In the lab, Ru2P (Pnma) shows a density of 9.855 g/cm³ (x-ray). GGA-PBE predicts that Ru2P (Pnma, orthorhombic) has a density of 9.67 g/cm³, a decomposition energy ΔEd (compound minus competing phases) of -25 meV/atom, a cohesion energy of 6.07 eV atom⁻¹ and a Fermi-level density of states of 0.88 per eV per atom. rev-vdW-DF2 gives LuOCl (R-3m, rhombohedral) a density of 6.83 g/cm³ and a decomposition energy ΔEd (compound minus competing phases) of -97 meV/atom.